[optB88-vdW] hexagonal carbon in #194, graphitic structure, in shear on (0001) along [1-100], other stresses relaxed (remark: not checked against measurements; so low a stress is rough, and there may be a later peak): engineering shear strain γ at the ideal shear strength = 6.6 %
[rev-vdW-DF2] Ni(cyclo[CCHCHCHCH]) adsorbed on Ni/Si-terminated NiSi(111): net atoms-in-molecules (AIM) charge of the adsorbate = -0.84 e, adsorption-induced work function shift Δφ for a surface area of 1.16 nm² per adsorbate = -0.53 eV, ω_max of the adsorbate (harmonic) = 3149 cm^-1
[optB88-vdW//rev-vdW-DF2] the reaction Ru(CH2CHCHCH2)* + O* → Ru(CH2CHCCH2)* + OH* on Ru(10-15) (remark: this method puts whole depositions too far uphill): reaction energy with each species adsorbed separately = 0.57 eV
[ωB97M-V/C-PCM//B3LYP-D4] aqueous cleavage of the Si-Sb bond of SiH2(OH)-SbH2 (a cluster model of antimony-doped silicon) by HF2⁻, 3 further explicit waters, etchant at 1 mol/L, associative path (remark: this method missed its lab check; the change with temperature is unreliable; the vibrations don't confirm a saddle): log10 of the pseudo-first-order Eyring rate constant per bond in s⁻¹ at 80 °C and 1 mol/L etchant = 4.4
[PBEsol on r²SCAN+rVV10 geometries] M-phase (P21/c) HfO₂ (110) film with 8 layers of metal ions and vacuum on both sides, with 2 × (O replaced by 2 F) on each face per 38 Å² cell (remark: not checked against measurements): surface energy σ (mean of both faces, relative to the crystal and free HF and H2O at 0 K) = -0.27 J/m2, E_rel w.r.t. bulk monoclinic P21/c, HF(g) and H₂O(g) at 0 K = -79.7 meV per cation, energy of the exchange reaction between the bare film and HF, evolving H₂O, per O replaced by 2 F (negative if exothermic) = -2.127 eV, unsigned vacuum potential jump ΔV_vac between opposite faces = 0.00 eV
[LAK on r²SCAN geometries] amorphous InGaZnO_x (In/Ga/Zn molar ratio 1/1/4), O atom (bonded to 1 Ga and 3 Zn at 1.86 to 2.03 Å), defect-free, quenched sample 3 (remark: such values missed their lab check; a learned potential made the glass): ¹⁷O quadrupole coupling constant (C_Q) = -2.55 MHz
[r²SCAN on r²SCAN+rVV10 geometries] hydroxylated α-Al2O3(0001), with 15.3 bridging OH per nm², Cl atom (in ClHf; bonded to Hf) of the adsorbed product of the step O-H* + (O)2HfCl2* → (O)3HfCl* + HCl (earlier: HfCl4 binds at O-H and loses Cl as HCl, then the grafted group loses Cl as HCl to another O-H), coverage 0.73 per nm² (remark: the product may have lower forms): ground-state partial charge on Cl from Bader analysis = -0.71 e, Bader charge on Cl in the core-hole state, including the charge of the hole = 0.08 e, adsorbate Bader electron gain in the core-hole state (overstates charge transfer) = 0.27
[harmonic transition-state theory on RPBE//rev-vdW-DF2] the reaction Cu(dmap)* → Cu* + dmap* on Al-terminated θ-CuAl2(001), dmap: 1-dimethylamino-2-propoxide (remark: the saddle has no imaginary mode on a rigid slab; the surface itself rearranges): base-10 logarithm of the forward reaction rate constant in s⁻¹ at 200 °C = 8.4, base-10 logarithm of the forward reaction rate constant in s⁻¹ at 300 °C = 9.2, base-10 logarithm of the forward reaction rate constant in s⁻¹ at 400 °C = 9.7
[PBEsol on HSE06 geometries] model 2 of the GeO₂/Ge(001) interface, Ge dangling bond (backed by two O and one Ge) (charge +1; 0.2 Å into the amorphous GeO2 from the interface; nearest its centre are Ge at 0.0 Å, O at 1.7 Å and O at 1.8 Å) in a stack (remark: atoms' shifts narrowly missed their lab check; one small model of the interface): initial-state Ge 2p XPS shift produced by the defect at a single atomic site 0.0 Å from its center = 0.93 eV, initial-state O 1s XPS shift produced by the defect at a single atomic site 1.7 Å from its center = 0.81 eV, initial-state O 1s XPS shift produced by the defect at a single atomic site 1.8 Å from its center = 0.65 eV, initial-state O 1s XPS shift produced by the defect at a single atomic site 1.9 Å from its center = 1.54 eV, initial-state Ge 2p XPS shift produced by the defect at a single atomic site 2.4 Å from its center = 0.53 eV, initial-state Ge 2p XPS shift produced by the defect at a single atomic site 2.7 Å from its center = 0.78 eV
[ωB97X-D3(BJ)] gas-phase protonolysis TS for MoO₂F₂ + N₂H₄ → MoO₂(NH₂NH)F + HF, singlet path: breaking Mo–F bond length = 2.32 Å, bond order (Mayer) of the Mo–F bond undergoing cleavage = 0.31, breaking H–N bond length = 1.29 Å, bond order (Mayer) of the H–N bond undergoing cleavage = 0.42, bond-forming Mo···N distance = 2.08 Å, Mayer bond order of the developing molybdenum–nitrogen bond = 0.91
[r²SCAN with HSE06 band edges] monoclinic ordered In₀.₁₂₅Al₀.₈₇₅N in #8, substitutional silicon on the aluminum site, an ordered alloy, on the 4b site with 4 N neighbours at a mean 1.89 Å (remark: this method missed its lab check): highest stable charge state = 1 e, lowest stable charge state q = 0.00 e
[r²SCAN] amorphous InGaZnO_x (In/Ga/Zn molar ratio 10/1/1), In atom (bonded to 5 O; to 6 O without the defect; 2.21 Å from the defect) at an O vacancy (charge +2; the missing O was bonded to 2 In and 1 Ga; nearest metals In at 2.0 Å, In at 2.2 Å, Ga at 2.3 Å, In at 3.6 Å and Zn at 3.8 Å) (remark: such values missed their lab check, which had only other elements; a learned potential made the glass; includes a lasting rearrangement of the glass): ¹¹⁵In NMR quadrupolar coupling parameter C_Q = 235 MHz, EFG asymmetry parameter η = 0.64
[LAK on r²SCAN geometries] amorphous In-Zn mixed oxide with a molar In-to-Zn ratio of 1:1, O atom (bonded to 3 In; 3.15 Å from the defect) at an O vacancy holding two H (charge 0; as two H on metals; the missing O was bonded to 4 In; nearest metals In at 2.1 Å, In at 2.1 Å, In at 2.3 Å, In at 2.5 Å and In at 3.5 Å) (remark: such values missed their lab check; a learned potential made the glass; includes a lasting rearrangement of the glass): ¹⁷O quadrupole coupling constant (C_Q) = 2.98 MHz
[PBEsol] Pca2₁ Hf₀.₅Zr₀.₅O₂ with 9.38% Ge on the cation sites, stress-free, one quasi-random Zr15Hf14Ge3O64 cell, uniform polarization reversal with the polar and spacer layers swapping roles (remark: not checked against measurements): energy offset of the reversed-polarization state from the starting state, without dopant migration = -1.0 meV per formula unit, P_s = ΔP/2 along the c axis = 40.8 μC/cm2
[r²SCAN + Landauer transport] Mo/MoO₃/Mo via interface, bcc (110) on both sides, with ≈7 Å of melt-quenched MoO₃, the lowest in energy of 3 small samples, listed from the bottom up, close-packed rows parallel (remark: this method missed its lab check on sharp joins of pure metals; a learned potential made the glass; the film has reacted with the leads): spin-up resistance-area product = 13.6 fΩ m², RA of the spin-down channel alone = 20.3 fΩ m²
[LAK on r²SCAN geometries] amorphous InGaZnO_x (In/Ga/Zn molar ratio 4/2/3), In atom (bonded to 6 O; to 5 O without the defect; 2.75 Å from the defect) at interstitial H (charge -1; as a hydroxyl; nearest metals Zn at 2.5 Å, In at 2.7 Å, In at 2.7 Å, In at 2.9 Å and Ga at 3.1 Å) (remark: such values missed their lab check, which had only other elements; a learned potential made the glass; it may ionize in a larger cell; metals trap two of the electrons, and in HSE06 such forms are almost never as stable as charge +1): ¹¹⁵In NMR quadrupolar coupling parameter C_Q = 192 MHz
[transition-state theory on HSE06-D3(BJ)//r²SCAN+rVV10] clean Si(001)-2x1 with its in-plane lattice constant changed by −3.0%, reaction SiHCl3(g) → SiHCl2* + Cl* (dissociative adsorption; the two halves go to the two atoms of one dimer) at whichever two nearby dimer atoms give the lowest path (bare Si and bare Si), 2.22 nm² cell (remark: r2SCAN+rVV10 missed its lab check on barriers): base-10 logarithm of the rate constant (s⁻¹) at 800 °C, with the adsorbed state as the initial state = 11.1, base-10 logarithm of the rate constant (s⁻¹) at 1000 °C, with the adsorbed state as the initial state = 11.2
[HSE06] F interstitial in amorphous InGaZnO₄ (cooling rate 270 K/ps), Fermi level at the conduction band minimum, against ½F2 (remark: a learned potential made the glass; not checked against measurements): σ of the defect formation energy E^f over all sampled sites for q = -1 = 0.26 eV
[r²SCAN-D4//ωB97X-D3(BJ)] gas-phase dissociative ionization e⁻ + SnH2Me2 → SnHMe2⁺ + H + 2 e⁻ (remark: not checked against measurements): thermochemical reaction threshold ΔE(0 K) = 9.89 eV
[harmonic transition-state theory on optB88-vdW//rev-vdW-DF2] elementary step CH₃CH(O)CH₂NC* → CH₂CH(O)CH₂NC* + H* on the Ni-terminated (100) surface of δ-Ni₂Si (axes b < a < c) (remark: the same calculation in rev-vdW-DF2 missed its lab check on barriers): base-10 logarithm of the forward reaction rate constant in s⁻¹ at 200 °C = 3.3, base-10 logarithm of the forward reaction rate constant in s⁻¹ at 300 °C = 5.0, base-10 logarithm of the forward reaction rate constant in s⁻¹ at 400 °C = 6.3, log10 of the reverse rate constant in s⁻¹ at 300 °C, per site at unit coverages = 9.2
[PBEsol] β-trisilicon tetranitride in #176, substitutional germanium on the silicon site, charge -2, Ge relaxed off the site, like an interstitial beside a vacancy (remark: its small supercell probably lowers the symmetry): distance r(Ge–N) to the nearest N (counting atoms neighbouring Ge or its initial position) = 1.97 Å, longitudinal spring constant between germanium and its nearest nitrogen atom among the neighbors of its relaxed and initial positions = 8.4 eV/Å², distance r(Ge–N) for the 2nd to 3rd nearest of the N atoms adjacent to Ge or to its site before relaxation = 2.02 Å, k_stretch(Ge–N) for the 2nd–3rd nearest N neighbouring Ge or its starting site = 6.3 eV/Å², distance r(Ge–N) to the 4th nearest N (counting atoms neighbouring Ge or its site before relaxation) = 3.47 Å, radial force constant for the 4th shortest Ge–N contact (counting N atoms neighbouring Ge or its unrelaxed site) = -0.5 eV/Å²
[LAK on r²SCAN geometries] amorphous In-Ga-Zn oxide (In:Ga:Zn = 3:1:1), In atom (bonded to 5 O; 3.45 Å from the defect) at an O vacancy (charge 0; the missing O was bonded to 1 In and 2 Ga; nearest metals Ga at 1.6 Å, In at 1.7 Å, Ga at 2.4 Å, Zn at 2.6 Å and In at 3.4 Å) (remark: such values missed their lab check, which had only other elements; a learned potential made the glass): ¹¹⁵In NMR quadrupolar coupling parameter C_Q = -215 MHz
[PBEsol + transition-state theory with r²SCAN vibrations] orthorhombic palladium monosilicide in #62, 0.2 at.% excess Si (remark: the same calculation in r2SCAN missed its lab check on diffusion in compounds; a lower path may exist): Arrhenius activation energy of the c-axis mass-transport diffusion coefficient of Si (not the tracer coefficient) at 300 °C = 2.56 eV, log10 of the mass-transport (non-tracer) diffusion coefficient of Si along the c axis in cm²/s at 100 °C = -34.4, log10 of the mass-transport (non-tracer) diffusion coefficient of Si along the c axis in cm²/s at 300 °C = -22.7, log10 of the mass-transport (non-tracer) diffusion coefficient of Si along the c axis in cm²/s at 400 °C = -19.4
[RPBE//r²SCAN+rVV10] H-terminated 4H-SiC(112̄0), reaction SiH2(g) + H* → SiH3* (insertion in a surface bond) at a surface Si atom, 1.07 nm² cell (remark: not checked against measurements; a structure isn't fully relaxed): TS energy vs. separated reactants = -0.40 eV
[PBEsol on r²SCAN geometries] amorphous HfO₂ film between (110)-oriented tungsten electrodes, mean line of the regular O atoms 3 to 5.5 Å from the metal in the amorphous HfO2 in a stack (remark: one small model of the interface; the stack has a lower, rebuilt form): std. dev. over atoms of the initial-state O 1s BE shift = 0.29 eV
[PBEsol + defect scattering theory] cubic OsAl in #221, interstitial aluminum (remark: not checked against measurements; a host atom left its site as it relaxed; spin-orbit coupling would change it): specific residual resistivity (dilute limit) = 11.1 μΩ cm per at.%
[rev-vdW-DF2] PF₃/IrSi(011), Si-terminated, axes b < a < c: adsorption-induced change in zero-point energy = 0.05 eV, net atoms-in-molecules (AIM) charge of the adsorbate = 0.02 e, adsorption-induced work function shift Δφ for a surface area of 1.57 nm² per adsorbate = 0.09 eV, ω_max of the adsorbate (harmonic) = 825 cm^-1
[RPBE//rev-vdW-DF2] AlH(N(CH₃)₃)* → AlH* + N(CH₃)₃* on the Co(0001) surface: intrinsic activation energy of the surface step, from the adsorbed reactant = 0.71 eV
[scalar-relativistic r²SCAN] two-atom system of uncharged Se and Ag in free space, lowest electronic state found, spin-unrestricted: net number of unpaired electrons at 1.4 Å = 1, net number of unpaired electrons at 1.5 Å = 1, net number of unpaired electrons at 1.6 Å = 1, net number of unpaired electrons at 1.8 Å = 1, net number of unpaired electrons at 2 Å = 1, net number of unpaired electrons at 2.2 Å = 1
[PBEsol on HSE06 geometries] Si₄O₅N₂ layer on the (001) surface of silicon, interstitial O (charge 0; 0.9 Å into the Si from the interface; nearest its centre are O at 0.0 Å, Si at 1.6 Å and Si at 1.6 Å) in a stack (remark: atoms' shifts narrowly missed their lab check; one small model of the interface): initial-state Si 2p XPS shift produced by the defect at a single atomic site 3.2 Å from its center = -0.05 eV, initial-state Si 2p XPS shift produced by the defect at a single atomic site 3.3 Å from its center = -0.08 eV, initial-state O 1s XPS shift produced by the defect at a single atomic site 3.4 Å from its center = -0.01 eV, initial-state Si 2p XPS shift produced by the defect at a single atomic site 3.5 Å from its center = -0.21 eV, defect-induced initial-state Si 2p binding-energy shift for one atom 3.8 Å from the defect center (lower-valued of 2 site types at that distance) = -0.09 eV, initial-state Si 2p BE shift due to the defect for the atom with the higher of 2 distinct values 3.8 Å from its center = 0.00 eV
[r²SCAN+rVV10] a-SiO₂ with 4.1 OH/nm², reaction O-H* + O-Hf(MeCp)2(OMe)* → (O)2Hf(MeCp)2* + MeOH (later ligand exchange; following O-H* + Hf(MeCp)2Me(OMe) → O-Hf(MeCp)2(OMe)* + CH4; the grafted Hf is bonded to one O of the surface), 1.45 nm² cell (remark: not checked against measurements; one patch of a glass that a learned potential made): energy change of reaction, final state = separated products = 1.04 eV, ΔE_rxn (separated products, best site found) = 0.74 eV, reaction energy with products still adsorbed = 0.59 eV, desorption energy of the gaseous product = 0.45 eV
[r²SCAN] amorphous InGaZnO_x (In/Ga/Zn molar ratio 2/1/2), In atom (bonded to 6 O; to 4 O without the defect; 3.13 Å from the defect) at an O vacancy (charge +2; the missing O was bonded to 1 In, 1 Ga and 1 Zn; nearest metals Zn at 2.3 Å, Ga at 2.7 Å, In at 3.0 Å, In at 3.1 Å and Ga at 3.4 Å) (remark: not checked against measurements; a learned potential made the glass; without the cell's charged background, about 0.2 eV higher per unit of positive charge; with the core hole its sign may differ): In 1s binding energy shift without final-state effects, relative to the In average in the defect-free film = -0.48 eV, ΔE_B(In 1s, initial state) with respect to the same site in the defect-free cell = -0.51 eV